First-principles data

tetragonal La$_{5}$Ag$_{2}$Zn in I4/mcm, neutral vacancy on the Ag sublattice, 32-atom cell by HSE03 => density of states N(E) averaged over approximately E$_{F}$ ± 0.4 eV 1.041 states/eV per atom
monoclinic In$_{5}$Te$_{6}$ in C2/m, neutral vacancy on the Te sublattice (site 2 of 2), 33-atom cell by TASK => density of states N(E) averaged over approximately E$_{F}$ ± 0.4 eV 0.251 states/eV per atom
cubic ZnGaBi in F$\bar{4}$3m, neutral antisite Bi on the Ga sublattice, 24-atom cell by optB88-vdW => calculated electronic gap between occupied and empty levels 0.000 eV
orthorhombic Si$_{2}$GeSn in Pmm2, substitutional As impurity at the Sn site (next to 2 Ge and 2 Sn), 1 in 8 by HSE06 => density of states N(E) averaged over approximately E$_{F}$ ± 0.4 eV 0.141 states/eV per atom
SnSSe in P63mc by r2SCAN+D3(BJ) => a-axis lattice constant 3.742 angstrom, lattice constant c 12.22 angstrom, density 5.150 g/cm3, mean nearest-neighbour distance 2.628 angstrom, average interlayer spacing 6.110 angstrom
monoclinic CdHg$_{2}$SSe$_{2}$ in Cm, substitutional Cl impurity at the S site, 1 in 6 by HSE06 => calculated largest gap near E$_{F}$ 0.538 eV, calculated electronic gap between occupied and empty levels 0.000 eV
PdZrWSe$_{6}$, neutral antisite W on the Se sublattice (site 3 of 6) in a sheet, 27-atom cell by HSE06 => density of states N(E) averaged over approximately E$_{F}$ ± 0.4 eV 0.164 states/eV per atom
tetragonal sodium tetrathiotantalate in I$\bar{4}$2m, substitutional Nb impurity at the Ta site, 1 in 5 by MACE-MPA-0 (machine-learned potential) => substitutional energy 0.3 eV
χ-WCo$_{3}$, substitutional Ga impurity at the Co site, 16.7% Ga by r2SCAN (remark: doubtful) => density of states N(E) averaged over approximately E$_{F}$ ± 0.4 eV 0.728 states/eV per atom, spin polarization near E$_{F}$ -2.06 %, total spin moment per cell 0.777 μ_B, maximum atom-resolved spin moment 1.295 μ_B
orthorhombic BaZnIn$_{4}$ in Cmcm by PBEsol => B$_{0}$ 43 GPa
monoclinic Hf$_{2}$TeS$_{3}$Cl$_{4}$ in Cm by rev-vdW-DF2 => calculated VBM–CBM gap 1.3 eV
TaSeS in Cm by HSE06+D3(BJ) => density of states N(E) averaged over approximately E$_{F}$ ± 0.4 eV 0.363 states/eV per atom, mixing energy relative to TaS$_{2}$ and TaSe$_{2}$ in the R$\bar{3}$m structure 0.506 meV/atom
double perovskite LiLa$_{2}$ReO$_{6}$, (010) slab, 11.3 Å film by HSE06 => specific surface energy 1.0 J m-2
orthorhombic Y$_{4}$BiTe$_{3}$ in Cmmm by HSE06 => density of states N(E) averaged over approximately E$_{F}$ ± 0.4 eV 0.441 states/eV per atom, VRH shear modulus G 29.87 GPa, VRH-averaged elastic modulus E 77.66 GPa, VRH Poisson's ratio 0.300, isotropic aggregate V$_{P}$ 3.958 km s⁻¹, shear sound speed (polycrystalline) 2.116 km s⁻¹
monoclinic HfZr$_{3}$Se$_{4}$Te$_{4}$ in Cm, substitutional Sb impurity at the Te site (site 4 of 4), 25% Sb by optB88-vdW => density of states N(E) averaged over approximately E$_{F}$ ± 0.4 eV 0.350 states/eV per atom
Ti2MoGe6 in C222, (001) surface, 20.1 Å film by HSE12 (remark: doubtful: it includes the strain energy of another functional's geometry) => specific surface energy 1.8 J m-2